{"formula": "near-interfacial Si DB (back bonds to 2 O and 1 Si) in the SiO2/Si0.75Ge0.25(110) structure with Si0.75Ge0.25 constrained in-plane to the Si lattice", "case": "1.4 Å into the amorphous SiO2 from interface 1, total charge 0, reaction: Si-H + NH3 → Si-NH2 + H2", "xc": "r2SCAN+rVV10 + transition-state theory with a kT/h prefactor", "remark": "one path at one site in one model; an end point may not be fully relaxed; more than one step, with one saddle converged; not checked against measurements", "log10(k_f/s⁻¹) with zero-point energy correction at 125 °C": 3.6, "log10(k_f/s⁻¹) with zero-point energy correction at 400 °C": 7.7, "log10(k_rev/s⁻¹) with zero-point energy correction at 125 °C": 1.3, "log10(k_rev/s⁻¹) with zero-point energy correction at 400 °C": 6.3}
{"formula": "a regular Si-N bond near the interface of nitrided SiO2 on Si(001)", "case": "1.5 Å into the amorphous SiO2 from interface 1, total charge 0, reaction: Si-N + HCl → Si-Cl + H-N", "xc": "RPBE + transition-state theory with a kT/h prefactor", "remark": "one path at one site in one model; may include a change elsewhere in the stack; not checked against measurements", "log10(k_f/s⁻¹) with zero-point energy correction at 125 °C": -21.2, "log10(k_f/s⁻¹) with zero-point energy correction at 400 °C": -7.0, "log10(k_rev/s⁻¹) with zero-point energy correction at 125 °C": -11.5, "log10(k_rev/s⁻¹) with zero-point energy correction at 400 °C": -1.3}